Relaxed structures from a DFT study of interstitial H in amorphous In-Sn-Zn oxide (In:Sn:Zn = 1:1:1)

They can include metastable forms and reference structures, such as a clean host or a free molecule. Learned potentials proposed many of the starting structures, and made any amorphous part.

A periodic cell (HIn20O90Sn20Zn20, charge +1), relaxed in r2SCAN:
151
Lattice="12.3666 0 0 0 12.3666 0 0 0 12.3666" pbc="T T T"
O 5.611 10.019 0.059
O 2.686 2.125 0.197
O 3.226 5.256 0.168
O 1.964 11.051 0.158
Zn 0.906 9.309 0.258
O 0.616 4.097 0.414
O 4.105 7.933 0.436
In 4.366 3.365 0.642
O 9.675 0.099 0.723
O 8.879 9.167 0.716
O 5.88 4.755 0.753
Zn 9.186 5.309 0.795
O 11.545 10.078 0.912
Sn 7.912 1.036 1.205
O 10.812 6.58 1.16
Zn 7.238 9.973 1.231
O 0.51 0.754 1.324
Sn 2.685 6.808 1.345
O 4.101 11.747 1.402
O 5.988 1.984 1.46
O 10.347 3.915 1.47
Sn 1.494 2.491 1.814
O 2.072 8.691 1.864
In 4.378 9.516 1.875
Sn 12.001 5.125 2.041
Sn 2.118 11.84 2.028
In 10.373 8.61 2.141
O 7.144 11.822 2.14
O 7.821 5.483 2.175
Zn 6.143 6.64 2.204
In 11.302 11.895 2.168
Zn 6.869 3.712 2.269
Zn 5.268 0.46 2.427
O 3.164 3.526 2.397
O 6.254 8.736 2.498
O 1.488 5.805 2.675
O 4.12 6.49 2.798
O 8.28 2.085 2.897
O 0.119 3.336 3.024
O 2.464 1.104 3.146
O 0.677 10.983 3.131
In 10.279 2.853 3.245
O 10.251 10.443 3.365
O 8.844 7.934 3.501
O 11.992 8.205 3.495
O 3.203 10.386 3.457
Zn 9.024 6.046 3.596
O 10.806 0.883 3.701
O 5.532 3.949 3.701
Sn 1.411 9.159 3.735
Sn 3.24 4.919 3.798
O 10.952 5.421 3.8
H 9.3 10.517 3.752
In 7.705 0.164 4.325
O 5.583 0.393 4.373
O 6.329 6.892 4.426
Sn 7.218 8.785 4.425
O 8.094 10.548 4.58
Zn 5.235 2.301 4.793
Zn 11.24 7.062 4.906
O 2.402 7.728 4.867
Zn 4.392 11.088 4.945
O 1.981 4.005 5.049
O 8.38 4.884 4.981
Zn 2.276 1.198 5.064
Zn 0.092 4.323 5.096
O 5.342 9.426 5.079
Zn 11.077 9.92 5.09
Sn 6.367 5.045 5.241
In 4.412 7.594 5.283
O 10.854 3.079 5.358
O 4.297 5.467 5.486
O 0.66 9.554 5.622
Sn 10.973 0.971 5.714
O 8.857 1.031 5.798
O 10.234 8.369 5.898
O 3.756 2.117 5.996
O 0.655 1.044 6.133
O 6.411 3.213 6.088
O 12.289 6.048 6.196
O 3.08 11.865 6.165
O 11.184 11.428 6.29
In 9.544 4.233 6.505
O 7.457 8.386 6.523
In 1.36 7.785 6.729
In 1.208 11.145 6.853
In 2.704 3.713 7.02
O 6.797 5.611 7.288
Sn 9.186 8.951 7.446
O 4.61 7.606 7.515
In 4.206 0.7 7.596
O 0.552 3.673 7.616
O 2.189 5.836 7.562
Zn 8.577 1.312 7.677
O 10.685 1.304 7.794
O 2.373 9.412 7.832
O 8.514 10.839 7.869
O 8.423 3.272 7.961
Sn 6.36 3.703 8.013
O 5.388 11.363 8.037
O 4.451 4.325 8.147
Sn 6.583 7.466 8.121
O 10.363 5.163 8.179
Sn 0.001 5.5 8.225
In 0.42 1.709 8.293
O 10.824 9.591 8.346
Zn 4.265 9.804 8.283
O 2.654 1.93 8.393
In 10.63 11.615 8.448
O 5.831 1.808 8.475
O 0.328 7.448 8.549
O 0.488 11.936 8.627
Sn 3.78 6.083 8.738
O 8.466 7.622 8.884
O 6.177 9.125 9.345
Sn 7.077 11.092 9.309
O 8.115 0.64 9.437
In 9.248 4.266 9.749
Zn 11.758 8.686 9.662
Zn 2.106 8.773 9.728
O 5.508 6.554 9.813
O 7.001 3.829 9.998
O 2.499 4.12 10.011
O 2.743 6.946 10.18
O 2.937 0.133 10.341
O 3.803 9.637 10.343
Sn 6.487 1.695 10.412
O 12.22 5.328 10.376
O 0.718 1.775 10.467
Sn 2.791 2.16 10.47
O 10.368 2.814 10.591
O 10.928 11.951 10.584
O 0.712 9.697 10.671
O 8.332 10.213 10.656
O 5.968 12.144 10.743
In 0.866 11.87 10.762
Zn 9.657 1.083 10.953
O 4.76 2.517 11.038
In 8.54 8.074 11.021
O 10.578 8.297 11.105
Sn 1.729 5.432 11.246
Sn 5.194 8.439 11.17
O 8.758 5.671 11.277
Zn 11.998 3.187 11.385
In 6.582 5.412 11.351
In 4.138 11.425 11.613
Zn 11.509 6.76 11.7
O 7.95 1.886 11.801
O 6.774 7.455 11.928
In 10.026 10.542 11.886
O 1.048 7.031 12.36

A periodic cell (HIn20O90Sn20Zn20, charge +1), relaxed in HSE06:
151
Lattice="12.3666 0 0 0 12.3666 0 0 0 12.3666" pbc="T T T"
O 5.587 10.008 0.056
O 2.67 2.143 0.202
O 3.198 5.249 0.177
O 1.944 11.057 0.163
Zn 0.897 9.322 0.266
O 0.587 4.089 0.432
O 4.106 7.917 0.431
In 4.344 3.376 0.619
O 9.688 0.088 0.743
O 5.856 4.753 0.695
O 8.882 9.171 0.715
Zn 9.183 5.301 0.798
O 11.526 10.073 0.915
Sn 7.928 1.026 1.21
O 10.816 6.562 1.172
Zn 7.229 9.969 1.226
O 0.515 0.765 1.344
Sn 2.673 6.799 1.342
O 4.088 11.759 1.384
O 6.026 2.017 1.478
O 10.319 3.913 1.536
Sn 1.494 2.5 1.821
O 2.074 8.675 1.867
In 4.363 9.509 1.855
Sn 2.119 11.856 2.015
Sn 11.989 5.112 2.055
O 7.117 11.817 2.08
Zn 6.797 3.75 2.237
O 7.796 5.477 2.169
Zn 6.137 6.667 2.24
In 10.361 8.616 2.151
In 11.317 11.888 2.175
Zn 5.291 0.457 2.395
O 3.168 3.528 2.399
O 6.234 8.743 2.5
O 1.478 5.797 2.665
O 4.103 6.477 2.791
O 8.337 1.953 2.943
O 0.126 3.339 3.031
O 2.455 1.105 3.144
O 0.699 10.974 3.105
In 10.306 2.797 3.254
O 3.214 10.381 3.434
O 10.252 10.45 3.369
O 8.83 7.93 3.498
O 11.991 8.239 3.504
Zn 9.014 6.031 3.592
O 10.897 0.87 3.729
O 5.532 3.966 3.725
Sn 1.42 9.165 3.729
H 9.303 10.525 3.743
Sn 3.243 4.919 3.797
O 10.962 5.446 3.812
In 7.716 0.179 4.316
O 5.603 0.409 4.354
O 6.326 6.903 4.431
Sn 7.215 8.794 4.421
O 8.07 10.561 4.523
Zn 5.242 2.307 4.81
Zn 11.248 7.082 4.914
O 2.409 7.758 4.874
Zn 4.398 11.091 4.926
O 8.366 4.928 5.026
Zn 2.276 1.195 5.067
O 1.992 4.032 5.061
Zn 0.093 4.344 5.084
O 5.348 9.425 5.078
Zn 11.094 9.927 5.091
Sn 6.359 5.063 5.258
In 4.412 7.606 5.276
O 10.845 3.076 5.362
O 4.3 5.492 5.471
O 0.684 9.567 5.619
Sn 10.986 0.965 5.734
O 8.881 1.007 5.801
O 10.227 8.39 5.903
O 3.75 2.123 6.005
O 0.658 1.048 6.149
O 6.4 3.241 6.106
O 12.296 6.06 6.208
O 3.089 11.865 6.167
O 11.197 11.43 6.302
In 9.543 4.229 6.504
O 7.457 8.396 6.519
In 1.365 7.787 6.728
In 1.234 11.135 6.861
In 2.701 3.715 7.033
O 6.763 5.625 7.305
Sn 9.178 8.962 7.441
O 4.621 7.617 7.504
In 4.214 0.711 7.589
O 0.577 3.677 7.646
O 2.199 5.845 7.561
Zn 8.586 1.325 7.674
O 10.701 1.292 7.806
O 2.378 9.405 7.834
O 8.507 10.833 7.876
O 8.415 3.289 7.961
Sn 6.349 3.716 8.026
O 5.385 11.381 8.044
Sn 6.584 7.485 8.116
O 4.44 4.339 8.156
O 10.379 5.134 8.177
Sn 0.007 5.503 8.222
In 0.44 1.7 8.287
Zn 4.268 9.819 8.296
O 2.666 1.914 8.406
O 10.797 9.588 8.361
In 10.65 11.605 8.444
O 5.818 1.827 8.481
O 0.333 7.444 8.541
O 0.499 11.926 8.619
Sn 3.797 6.112 8.704
O 8.457 7.642 8.872
O 6.176 9.135 9.341
Sn 7.077 11.094 9.305
O 8.092 0.641 9.421
In 9.251 4.258 9.745
Zn 11.751 8.682 9.66
Zn 2.107 8.755 9.73
O 5.506 6.571 9.799
O 6.986 3.82 9.998
O 2.483 4.075 10.048
O 2.752 6.917 10.159
O 3.806 9.621 10.347
O 2.922 0.12 10.368
Sn 6.476 1.681 10.406
O 12.243 5.328 10.364
O 0.715 1.746 10.454
Sn 2.781 2.136 10.481
O 10.352 2.827 10.624
O 10.919 11.937 10.577
O 0.715 9.688 10.667
O 8.329 10.227 10.661
In 0.867 11.848 10.748
O 5.959 12.132 10.722
Zn 9.65 1.081 10.924
In 8.546 8.102 11
O 4.749 2.463 11.056
O 10.574 8.27 11.1
Sn 1.737 5.429 11.232
Sn 5.193 8.436 11.17
In 6.593 5.425 11.326
O 8.751 5.642 11.272
Zn 12.02 3.173 11.364
In 4.142 11.417 11.606
Zn 11.52 6.752 11.717
O 7.935 1.828 11.795
O 6.789 7.468 11.881
In 10.013 10.559 11.903
O 1.062 7.022 12.343

A periodic cell (HIn20O90Sn20Zn20, charge +1), relaxed in r2SCAN:
151
Lattice="12.3666 0 0 0 12.3666 0 0 0 12.3666" pbc="T T T"
Zn 0.855 9.169 0.147
O 5.601 9.988 0.086
O 2.671 2.205 0.167
O 3.124 5.286 0.17
O 1.041 7.128 0.151
O 1.982 10.92 0.151
O 0.537 4.167 0.369
In 4.331 3.521 0.545
O 5.926 4.837 0.574
O 4.306 7.779 0.591
O 9.702 0.117 0.741
O 8.907 9.225 0.729
O 11.595 10.031 0.921
Zn 9.116 5.15 0.971
O 10.778 6.549 1.184
Zn 7.256 9.987 1.24
O 0.575 0.715 1.263
Sn 7.933 1.039 1.277
Sn 2.694 6.799 1.417
O 4.114 11.777 1.386
O 6.023 2.027 1.516
O 10.36 3.842 1.576
Zn 6.052 6.688 1.733
Sn 1.542 2.464 1.831
O 2.263 8.717 1.934
In 4.407 9.517 1.919
Sn 2.146 11.8 2.011
Sn 12.001 5.131 2.06
In 10.404 8.546 2.105
In 11.351 11.883 2.127
Zn 6.715 3.796 2.208
O 7.723 5.493 2.241
O 7.178 11.794 2.215
Zn 5.263 0.494 2.437
O 3.206 3.511 2.365
O 6.294 8.765 2.54
O 1.486 5.789 2.729
O 4.165 6.403 2.806
O 8.367 1.917 3.018
O 0.159 3.316 3.001
O 0.707 10.957 3.125
O 2.458 1.074 3.158
In 10.339 2.748 3.298
O 10.246 10.433 3.288
O 8.879 7.92 3.544
O 12.064 8.28 3.535
O 3.268 10.459 3.504
Zn 9 6.019 3.629
O 10.942 0.793 3.74
O 5.474 3.921 3.733
H 9.37 10.492 3.741
Sn 3.306 4.869 3.81
O 10.97 5.449 3.834
Sn 1.54 9.174 3.763
In 7.758 0.147 4.344
O 5.634 0.361 4.386
Sn 7.203 8.71 4.424
O 6.335 6.904 4.654
Zn 5.239 2.251 4.818
O 8.374 4.784 4.947
Zn 11.211 7.096 4.934
O 2.487 7.762 4.927
Zn 11.342 9.918 4.872
O 8.17 10.47 4.886
O 2.002 3.951 5.025
Zn 4.494 11.086 4.972
Zn 2.281 1.164 5.088
Zn 0.121 4.347 5.078
O 5.396 9.407 5.159
Sn 6.37 5.001 5.251
O 10.944 3.005 5.37
O 4.284 5.413 5.549
In 4.46 7.557 5.494
O 0.787 9.668 5.644
Sn 10.954 0.867 5.753
O 8.876 1.102 5.786
O 10.388 8.536 5.873
O 3.751 2.1 6.017
O 0.644 0.803 6.149
O 6.398 3.165 6.101
O 12.362 6.072 6.152
O 3.218 11.876 6.212
O 10.753 11.263 6.287
In 9.518 4.067 6.458
In 1.373 7.779 6.731
O 7.623 8.455 6.691
Sn 9.156 9.802 6.757
In 2.774 3.779 6.983
In 1.449 11.112 6.969
O 6.799 5.564 7.259
O 0.613 3.681 7.59
O 2.217 5.875 7.626
In 4.254 0.711 7.664
Zn 8.53 1.149 7.723
O 4.721 7.624 7.68
O 10.736 1.235 7.806
O 8.265 11.341 7.755
O 2.421 9.366 7.861
O 8.428 3.166 7.952
Sn 6.388 3.673 8.023
O 10.383 5.077 8.072
O 4.48 4.314 8.21
Sn 12.356 5.514 8.175
Sn 6.726 7.41 8.162
O 5.324 11.304 8.211
In 0.45 1.722 8.279
Zn 4.344 9.643 8.323
O 2.677 1.961 8.406
O 5.878 1.772 8.525
O 0.196 7.504 8.453
O 10.194 9.666 8.521
In 10.739 11.631 8.611
O 0.526 11.907 8.641
Sn 3.686 5.955 9.001
Sn 7.049 11.185 9.392
O 8.013 6.738 9.507
Zn 11.53 8.698 9.492
O 6.44 9.056 9.518
O 8.135 0.731 9.622
In 9.29 4.243 9.681
Zn 2.037 8.82 9.757
O 7.054 3.818 9.996
O 2.507 4.262 10.069
O 5.288 6.558 10.083
O 2.526 6.999 10.222
O 12.123 5.369 10.328
O 2.928 0.161 10.392
O 0.743 1.818 10.439
O 3.847 9.552 10.36
Sn 6.522 1.766 10.508
Sn 2.789 2.221 10.46
O 10.414 2.753 10.489
O 0.559 9.719 10.563
O 8.364 10.42 10.72
O 11.018 12.003 10.691
In 0.894 11.878 10.827
O 5.964 12.215 10.85
In 8.409 8.314 10.901
Zn 9.636 1.108 11.04
O 4.752 2.581 11.019
O 10.47 8.272 11.04
In 6.863 5.535 11.203
Sn 5.208 8.344 11.238
Sn 1.552 5.532 11.325
Zn 11.969 3.173 11.377
O 9.087 5.415 11.449
Zn 10.911 6.485 11.553
In 4.147 11.385 11.598
O 7.966 1.991 11.932
In 10.096 10.543 11.916
O 6.868 7.467 12.094

A periodic cell (HIn20O90Sn20Zn20, charge +1), relaxed in HSE06:
151
Lattice="12.3666 0 0 0 12.3666 0 0 0 12.3666" pbc="T T T"
Zn 0.826 9.18 0.131
O 5.578 9.977 0.095
O 2.602 2.298 0.164
O 3.07 5.322 0.166
O 1.046 7.178 0.172
O 1.966 10.896 0.169
O 0.445 4.28 0.308
In 4.264 3.6 0.499
O 5.899 4.845 0.527
O 4.305 7.772 0.591
O 8.906 9.229 0.724
O 9.725 0.102 0.756
O 11.572 10.03 0.919
Zn 9.114 5.125 0.952
O 10.761 6.549 1.181
Zn 7.251 9.983 1.237
O 0.614 0.696 1.302
Sn 7.962 1.025 1.291
Sn 2.681 6.812 1.428
O 4.105 11.791 1.373
O 6.102 2.023 1.557
O 10.351 3.844 1.619
Zn 6.059 6.709 1.704
Sn 1.591 2.41 1.9
In 4.414 9.499 1.93
Sn 11.993 5.138 2.044
O 2.31 8.707 1.989
Sn 2.162 11.763 2.022
In 10.395 8.546 2.107
In 11.37 11.863 2.135
Zn 6.647 3.829 2.179
O 7.711 5.483 2.212
O 7.18 11.784 2.194
Zn 5.301 0.477 2.414
O 3.234 3.5 2.369
O 6.297 8.752 2.535
O 1.476 5.78 2.709
O 4.158 6.38 2.785
O 8.47 1.8 3.043
O 0.182 3.316 2.951
O 0.724 10.93 3.119
O 2.48 1.038 3.182
In 10.395 2.697 3.288
O 10.254 10.43 3.292
O 8.877 7.904 3.534
O 12.075 8.294 3.538
O 3.283 10.472 3.497
Zn 8.994 5.993 3.61
H 9.384 10.484 3.748
O 11.055 0.783 3.76
O 5.472 3.937 3.757
Sn 3.336 4.867 3.805
O 10.993 5.462 3.828
Sn 1.55 9.17 3.784
In 7.774 0.129 4.347
O 5.664 0.371 4.381
Sn 7.216 8.703 4.415
O 6.342 6.91 4.671
Zn 5.252 2.252 4.837
Zn 11.229 7.113 4.938
Zn 11.352 9.916 4.882
O 8.18 10.461 4.873
O 2.014 3.982 5.008
Zn 0.126 4.384 5.045
O 8.362 4.811 4.975
O 2.515 7.793 4.957
Zn 4.514 11.095 4.966
Zn 2.296 1.133 5.115
O 5.418 9.413 5.119
Sn 6.365 5.015 5.271
O 10.949 3.002 5.359
O 4.288 5.433 5.541
In 4.484 7.576 5.512
O 0.803 9.672 5.653
Sn 10.971 0.862 5.761
O 8.902 1.083 5.784
O 10.369 8.55 5.864
O 3.747 2.112 6.03
O 6.391 3.185 6.116
O 0.651 0.801 6.17
O 0.018 6.079 6.153
O 3.232 11.879 6.223
O 10.751 11.271 6.289
In 9.508 4.035 6.443
O 7.639 8.461 6.689
In 1.41 7.772 6.752
Sn 9.154 9.814 6.754
In 2.781 3.806 6.961
In 1.475 11.099 6.977
O 6.769 5.568 7.275
O 0.65 3.693 7.615
O 4.769 7.706 7.647
In 4.259 0.727 7.668
Zn 8.534 1.131 7.715
O 2.241 5.879 7.657
O 8.228 11.326 7.74
O 10.762 1.224 7.808
O 8.417 3.164 7.945
O 2.423 9.37 7.866
Sn 6.38 3.68 8.033
O 10.385 5.035 8.053
Sn 6.719 7.429 8.14
O 4.469 4.306 8.217
Sn 12.342 5.519 8.159
O 5.311 11.325 8.223
In 0.477 1.724 8.265
Zn 4.364 9.636 8.322
O 2.692 1.953 8.433
O 0.179 7.503 8.419
O 5.856 1.793 8.542
O 10.195 9.693 8.507
In 10.791 11.626 8.599
O 0.556 11.908 8.636
Sn 3.626 5.854 9.109
Sn 7.038 11.191 9.385
O 7.97 6.761 9.504
Zn 11.513 8.687 9.476
O 6.44 9.066 9.532
O 8.102 0.727 9.602
In 9.291 4.21 9.664
Zn 2.044 8.824 9.754
O 7.038 3.81 9.998
O 2.508 4.277 10.127
O 5.235 6.556 10.092
O 2.476 6.994 10.232
O 12.108 5.41 10.282
O 0.736 1.825 10.418
O 3.848 9.549 10.368
O 2.896 0.166 10.466
Sn 6.501 1.757 10.513
Sn 2.769 2.212 10.473
O 10.393 2.747 10.509
O 0.55 9.721 10.542
O 8.356 10.442 10.716
O 11.02 11.986 10.682
In 0.891 11.855 10.825
O 5.943 12.21 10.831
In 8.379 8.348 10.874
Zn 9.616 1.088 11.008
O 10.43 8.266 11.009
O 4.726 2.551 11.051
In 6.86 5.552 11.166
Sn 5.193 8.341 11.24
Sn 1.481 5.571 11.346
Zn 11.97 3.162 11.362
O 9.065 5.382 11.422
Zn 10.848 6.481 11.538
In 4.149 11.373 11.603
O 7.952 1.921 11.923
In 10.077 10.553 11.924
O 6.86 7.474 12.064

A periodic cell (HIn20O90Sn20Zn20, charge +1), relaxed in r2SCAN:
151
Lattice="12.3666 0 0 0 12.3666 0 0 0 12.3666" pbc="T T T"
O 0.996 7.08 0.022
O 5.584 9.993 0.073
O 1.93 10.976 0.145
O 2.643 2.13 0.189
O 3.147 5.257 0.171
Zn 0.848 9.245 0.178
O 0.544 4.115 0.396
O 4.146 7.859 0.501
In 4.321 3.403 0.61
O 9.629 0.098 0.725
O 5.852 4.782 0.715
O 8.874 9.155 0.73
Zn 9.137 5.228 0.93
O 11.531 10.053 0.9
O 10.799 6.573 1.203
Zn 7.222 9.944 1.219
O 0.498 0.733 1.28
Sn 7.87 1.019 1.258
Sn 2.652 6.793 1.374
O 4.069 11.746 1.387
O 5.943 1.976 1.513
O 10.326 3.878 1.569
Sn 1.469 2.484 1.809
Zn 6.067 6.632 1.907
O 2.116 8.699 1.874
In 4.358 9.503 1.877
Sn 2.091 11.827 2.001
Sn 11.974 5.107 2.078
In 10.375 8.567 2.13
In 11.282 11.899 2.111
O 7.156 11.777 2.236
Zn 6.778 3.719 2.269
O 7.736 5.471 2.254
O 3.138 3.514 2.378
Zn 5.218 0.447 2.453
O 6.246 8.739 2.525
O 1.453 5.8 2.697
O 4.117 6.443 2.793
O 8.258 2.022 2.961
O 0.107 3.308 3.033
O 2.417 1.083 3.149
O 0.657 10.967 3.114
In 10.258 2.791 3.301
O 10.207 10.445 3.287
O 8.848 7.921 3.546
O 12.016 8.286 3.545
O 3.224 10.408 3.475
Zn 8.98 6.018 3.645
O 10.791 0.809 3.721
O 5.452 3.922 3.726
Sn 1.487 9.175 3.738
H 9.333 10.511 3.746
Sn 3.266 4.88 3.804
O 10.942 5.45 3.846
In 7.712 0.159 4.349
O 5.588 0.361 4.395
Sn 7.178 8.718 4.417
O 6.311 6.89 4.572
Zn 5.198 2.263 4.817
Zn 11.17 7.098 4.942
O 2.434 7.755 4.893
Zn 11.316 9.944 4.872
O 8.136 10.485 4.872
O 1.968 3.989 5.04
O 8.354 4.787 4.973
Zn 4.437 11.072 4.957
Zn 2.233 1.162 5.078
Zn 0.082 4.344 5.106
O 5.363 9.409 5.135
Sn 6.343 5.005 5.251
O 10.888 3.018 5.373
In 4.422 7.564 5.402
O 4.262 5.435 5.524
O 0.761 9.676 5.637
Sn 10.894 0.89 5.74
O 8.806 1.131 5.794
O 10.365 8.551 5.864
O 3.704 2.107 6.005
O 0.587 0.816 6.13
O 6.355 3.175 6.109
O 12.314 6.085 6.168
O 3.168 11.88 6.183
O 10.697 11.29 6.257
In 9.496 4.088 6.503
O 7.589 8.466 6.63
In 1.335 7.788 6.708
Sn 9.128 9.81 6.74
In 2.72 3.757 7.011
In 1.421 11.107 6.977
O 6.745 5.587 7.249
In 4.233 0.718 7.635
O 0.566 3.685 7.58
O 2.183 5.879 7.585
O 4.699 7.604 7.602
Zn 8.469 1.198 7.736
O 10.685 1.266 7.796
O 8.249 11.335 7.762
O 2.415 9.36 7.853
O 8.389 3.218 7.998
Sn 6.349 3.699 8.032
O 10.37 5.111 8.098
Sn 6.731 7.442 8.145
O 4.433 4.332 8.202
Sn 12.342 5.527 8.194
O 5.311 11.344 8.18
In 0.412 1.718 8.264
Zn 4.331 9.686 8.344
O 2.633 1.92 8.392
O 5.857 1.786 8.511
O 0.215 7.519 8.475
O 10.2 9.687 8.481
In 10.658 11.666 8.595
O 0.459 11.899 8.622
Sn 3.756 6.095 8.811
O 8.107 6.812 9.381
O 6.269 9.086 9.402
Sn 7.032 11.134 9.396
Zn 11.513 8.739 9.452
O 8.119 0.707 9.627
In 9.207 4.43 9.73
Zn 2.011 8.78 9.752
O 6.972 3.837 10.011
O 2.438 4.127 10.03
O 5.331 6.576 10.01
O 2.587 6.95 10.164
O 12.166 5.38 10.343
O 2.884 0.127 10.367
O 0.674 1.783 10.437
O 3.789 9.568 10.368
Sn 6.489 1.749 10.487
Sn 2.747 2.167 10.469
O 10.31 2.89 10.541
O 0.556 9.712 10.569
O 8.293 10.222 10.693
O 10.938 12.015 10.678
In 0.831 11.874 10.802
O 5.949 12.189 10.839
Zn 9.613 1.182 11.022
O 4.716 2.528 11.04
In 8.488 8.055 11.04
O 10.531 8.303 11.054
Sn 5.185 8.367 11.204
Zn 11.94 3.216 11.339
Sn 1.649 5.451 11.255
In 6.657 5.454 11.315
O 8.818 5.562 11.478
In 4.115 11.391 11.592
Zn 11.424 6.771 11.708
O 7.905 1.997 11.93
In 10.013 10.519 11.873
O 6.762 7.439 12.104

A periodic cell (HIn20O90Sn20Zn20, charge +1), relaxed in HSE06:
151
Lattice="12.3666 0 0 0 12.3666 0 0 0 12.3666" pbc="T T T"
O 0.999 7.085 0.013
O 5.548 9.978 0.079
O 2.623 2.157 0.196
O 3.105 5.267 0.174
Zn 0.839 9.25 0.183
O 1.914 10.982 0.155
O 0.517 4.119 0.403
O 4.188 7.809 0.539
In 4.279 3.457 0.558
O 5.816 4.824 0.626
O 9.65 0.088 0.739
O 8.867 9.177 0.726
Zn 9.135 5.2 0.911
O 11.518 10.044 0.908
O 10.786 6.566 1.202
Zn 7.208 9.963 1.219
O 0.509 0.752 1.307
Sn 7.901 1.023 1.276
Sn 2.629 6.78 1.39
O 4.061 11.77 1.377
O 6.011 2.03 1.549
O 10.313 3.871 1.618
Sn 1.481 2.496 1.829
Zn 6.046 6.692 1.777
O 2.138 8.689 1.881
In 4.345 9.497 1.878
Sn 2.097 11.848 1.992
Sn 11.957 5.11 2.077
In 10.36 8.572 2.132
In 11.303 11.892 2.119
Zn 6.663 3.814 2.218
O 7.709 5.479 2.212
O 7.132 11.784 2.188
Zn 5.248 0.465 2.418
O 3.15 3.527 2.368
O 6.234 8.752 2.525
O 1.419 5.799 2.682
O 4.089 6.425 2.799
O 8.371 1.859 3.017
O 0.121 3.325 3.038
O 0.684 10.961 3.088
O 2.415 1.091 3.153
In 10.314 2.738 3.307
O 10.209 10.452 3.287
O 8.832 7.92 3.529
O 12.02 8.312 3.541
O 3.234 10.41 3.461
Zn 8.954 6.003 3.619
Sn 1.493 9.186 3.732
H 9.341 10.51 3.748
O 10.927 0.801 3.753
O 5.434 3.95 3.764
Sn 3.315 4.862 3.817
O 10.934 5.472 3.841
In 7.725 0.151 4.346
O 5.613 0.377 4.378
Sn 7.176 8.72 4.406
O 6.313 6.913 4.614
Zn 5.216 2.264 4.849
Zn 11.177 7.111 4.935
O 2.444 7.797 4.905
Zn 11.318 9.943 4.876
O 8.134 10.481 4.856
Zn 4.448 11.084 4.94
O 1.997 4.016 5.049
O 8.334 4.839 5.012
Zn 2.237 1.161 5.087
Zn 0.097 4.367 5.076
O 5.374 9.416 5.126
Sn 6.335 5.037 5.286
O 10.882 3.021 5.38
In 4.425 7.586 5.398
O 4.273 5.469 5.536
O 0.77 9.685 5.631
Sn 10.911 0.885 5.757
O 8.833 1.1 5.797
O 10.338 8.561 5.846
O 3.703 2.115 6.023
O 6.351 3.208 6.129
O 0.594 0.821 6.154
O 12.316 6.085 6.172
O 3.179 11.883 6.186
O 10.693 11.291 6.263
In 9.491 4.092 6.495
O 7.591 8.48 6.644
In 1.339 7.784 6.703
Sn 9.124 9.819 6.736
In 2.717 3.762 7.029
In 1.445 11.094 6.972
O 6.72 5.601 7.288
In 4.229 0.725 7.64
O 0.59 3.688 7.616
O 2.189 5.889 7.585
O 4.708 7.617 7.604
Zn 8.483 1.19 7.729
O 10.709 1.243 7.807
O 8.226 11.315 7.755
O 2.415 9.351 7.853
O 8.386 3.224 7.989
Sn 6.339 3.705 8.049
O 10.375 5.08 8.104
Sn 6.728 7.47 8.143
O 4.421 4.349 8.22
Sn 12.338 5.527 8.19
O 5.298 11.357 8.188
In 0.432 1.707 8.264
O 2.639 1.905 8.411
Zn 4.325 9.697 8.372
O 5.831 1.803 8.519
O 0.203 7.515 8.451
O 10.197 9.689 8.466
In 10.7 11.644 8.582
O 0.482 11.879 8.609
Sn 3.767 6.125 8.786
O 8.047 6.841 9.425
Zn 11.497 8.723 9.448
O 6.259 9.101 9.414
Sn 7.024 11.139 9.384
O 8.089 0.704 9.605
In 9.241 4.344 9.73
Zn 2.001 8.757 9.746
O 6.96 3.81 10.01
O 5.301 6.594 10.026
O 2.408 4.082 10.079
O 2.577 6.922 10.144
O 12.173 5.399 10.324
O 2.879 0.113 10.394
O 0.678 1.732 10.43
O 3.777 9.545 10.389
Sn 6.474 1.731 10.485
Sn 2.735 2.141 10.483
O 10.334 2.84 10.561
O 0.554 9.7 10.566
O 8.295 10.256 10.688
O 10.939 11.982 10.662
In 0.84 11.842 10.783
O 5.936 12.174 10.819
Zn 9.598 1.142 11.003
In 8.468 8.127 11.018
O 10.508 8.298 11.048
O 4.704 2.481 11.061
Sn 1.631 5.451 11.246
In 6.701 5.482 11.248
Sn 5.169 8.354 11.216
Zn 11.969 3.153 11.36
O 8.829 5.48 11.445
In 4.117 11.383 11.595
Zn 11.412 6.771 11.709
O 7.897 1.929 11.919
In 10.011 10.531 11.889
O 6.774 7.45 12.087
